DFT results

* ramsdellite MnO$_2$ (Pnma), element: Li: r²SCAN+U average lithium insertion voltage 3.27 V, specific capacity Q at full Li insertion 148 mAh/g